Simulation summary

crystal; space group; case; method; remark; result
fcc Cu(111) / Zr-terminated CuAl2-type Zr2Si(110) junction; -; lower crystal first, 13:3 ratio of surface cells, max. strain 1.4%, 11° between close-packed directions of adjacent crystals; LAK + Landauer transport; "the same calculation in r2SCAN missed its lab check on sharp joins of pure metals; an idealized interface"; "specific resistance (resistance × area) 3.92 fΩ m²; average electron reflection coefficient, incident from the bottom Cu 85.3 %; mean backscattering probability for electrons from the upper Zr2Si 42.9 %; Landauer conductance divided by cross-sectional area 0.1636 ×10¹⁵ S/m²"
gas-phase dissociative electron attachment e⁻ + HfCl2(NEtMe) → HfCl(NEtMe) + Cl⁻; -; -; PBE0-D3(BJ)//ωB97X-D3(BJ); "not checked against measurements; the spin-orbit correction may lower a closed shell slightly too much"; thermochemical threshold at 0 K 1.73 eV
alpha-quartz SiO2; P3221; As on Si's site next to interstitial F, charge -1, spin 1/2, about C1 symmetry, nucleus: F with 1 As at 1.84 Å, part of the defect, 1.84 Å from the atom with the most spin; r2SCAN on HSE06 geometries; this charge is never the stable one; Voronoi spin population of the atom 0.085 electrons
diamond cubic elemental silicon; Fd-3m; (C_Si–F_i) defect complex, charge -1, atom: C with 4 Si at 1.97 to 2.07 Å and 1 F at 2.46 Å, part of the defect; r2SCAN ΔSCF; "such values missed their lab check; one k-point can split like atoms by about 0.3 eV"; "C 1s BE shift referenced to the carbon-on-silicon defect with charge 0 -0.72 eV; C 1s initial-state CLS vs. C_Si (q = 0) -0.75 eV; final-state screening term in ΔEB(C 1s) relative to C_Si(q = 0) 0.03 eV"
A-type lanthanum sesquioxide; -; Mn_La defect, total spin moment of 1 μB in the +3 charge state and 2 μB in the +2 charge state; HISS; "the spin is unsure; may be a broken-symmetry spin state; the host itself traps this carrier about as well; this method missed its lab check"; "ε(2+/3+) − Ev 1.04 eV; Ec − ε(2+/3+) 4.85 eV"
polar orthorhombic (Pca21) ZrO2 with La on 6.25% of the cation sites and F on 3.12% of the anion sites; -; stress-free, one quasi-random Zr30La2O62F2 cell; r2SCAN+rVV10; -; "average transverse effective charge Z*T of La 4.36 e; average transverse effective charge Z*T of Zr 5.35 e; average transverse effective charge Z*T of O -2.68 e; average transverse effective charge Z*T of F -1.60 e"
clean (0001) surface of ruthenium; -; "reaction Ru(EtCp)(NC4H4) → C11H12NRu* + H* (by C-H scission; Ru(EtCp)(NC4H4) = (ethylcyclopentadienyl)(pyrrolyl)ruthenium) at a full inhibitor layer of acetylacetone (enol) (bound by Hacac → C5H7O2* + ½ H2; 2.5 per nm²), 1.57 nm² supercell"; optB88-vdW//r2SCAN+rVV10; "not checked against measurements; a spectator ligand has slipped on or left its metal; other bonds change too; the inhibitors move aside, over an unknown barrier"; reaction energy to the adsorbed products, relative to the separated reactants 0.57 eV
the gas-phase dissociative electron attachment e⁻ + Si(iPr)Cl3 → SiCl3 + iPr⁻; -; -; CCSD(T)//ωB97X-D3(BJ); not checked against measurements; thermochemical threshold at 0 K 4.03 eV
gaseous triethoxoaluminium (Al(OEt)3); -; Al atom (bonded to 3 O), molecule in vacuo; RPBE ΔSCF on r2SCAN+rVV10 geometries; "its lab check passed, but lacked some of these elements; its calibration, in a metal, may not carry over"; vacuum-referenced Al 2p3/2 core-level binding energy calibrated against one experimental peak 79.89 eV
tantalum monoboride; Cmcm; -; r2SCAN + SOC; not checked against measurements; "(ρ₀λ)_a, constant mean free path 22.1 ×10⁻¹⁶ Ω m²; (ρ₀λ)_b, constant mean free path 15.2 ×10⁻¹⁶ Ω m²; c-axis ρ₀λ figure of merit in the constant-mean-free-path approximation 14.9 ×10⁻¹⁶ Ω m²; (ρ₀λ)_avg, average over transport directions, constant mean free path 16.8 ×10⁻¹⁶ Ω m²"
low-density amorphous structure of InGaZnO4 at 5.53 grams per cubic centimetre; -; "O atom (bonded to 2 In and 1 Zn; 3.45 Å from the defect) at an O vacancy holding one H (charge -1; as H on metal; the missing O was bonded to 3 In and 1 Ga; nearest metals Zn at 1.4 Å, In at 1.8 Å, In at 2.3 Å, Ga at 3.0 Å and Ga at 3.5 Å)"; HSE06 on r2SCAN geometries; "such values missed their lab check; a learned potential made the glass; metals trap two of the electrons, and in HSE06 such forms are almost never as stable as charge +1; includes a lasting rearrangement of the glass"; C_Q(¹⁷O) 4.81 MHz
cleavage of chlorine from surface-bound SiCl2F, with SiClF and Cl both staying adsorbed, on tetragonal MoSi2(112) terminated by silicon; -; -; optB88-vdW//rev-vdW-DF2; "the same calculation in rev-vdW-DF2 missed its lab check; the saddle has no imaginary mode on a rigid slab"; ETS − EIS, with the adsorbed reactant as initial state 0.27 eV
one Cr atom on free-standing graphene with a N-substituted C monovacancy (3 N atoms replacing the rim atoms); -; where the adatom comes to rest; r2SCAN+rVV10; -; "Cr Bader charge 1.22 e; μ_Cr (Hirshfeld) 3.66 Bohr magnetons; net spin magnetization 4 Bohr magnetons; distance of closest approach between Cr and N atoms 1.91 angstrom"
the gas-phase reaction AlMe2(OiPr) → AlMe2 + OiPr; -; -; r2SCAN-D4//PBE0-D3(BJ); not checked against measurements; bond dissociation enthalpy at 298 K 466.0 kJ/mol
fluorinated monoclinic ZrO2(-111), with 18.0 F per nm²; -; reaction Zr(NMe2)3* + F* + HNMe2(g) → Zr(NMe2)4* + HF(g) at a top Zr atom (originally bonded to already come out onto the surface, 6.4 Å from its site, and has 6 F), in a rebuilt form of the surface, 1.33 nm² cell; rev-vdW-DF2//r2SCAN+rVV10; "not checked against measurements; a state may be metastable; includes a rearrangement of the surface; the surface has many rebuilt forms, and lower ones may exist; the surface is metastable, as it has a lower form"; energy of reaction for ligand uptake 0.87 eV
CsCl-type IrAl(110) with one surface Ir vacancy per cell; -; 101 Å² surface cell; PBEsol + SOC + Boltzmann transport; "the same calculation in r2SCAN missed its lab check on pure metals; a wider cell would probably scatter more"; "diffuse scattering fraction 1 - p (0 for specular scattering) 0.382; excess resistivity × film thickness per surface, thick-film limit, mean over current directions 16.59 μΩ cm nm; surface-scattering contribution to the resistivity–thickness product per surface, thick-film limit, current along [001] 14.70 μΩ cm nm; surface-scattering contribution to the resistivity–thickness product per surface, thick-film limit, current along [1-10] 18.41 μΩ cm nm; diffuse surface scattering cross section per defect 19.1 Å²; increase in ρt over the clean surface, normalized to 1 defect per nm² 8.30 μΩ cm nm"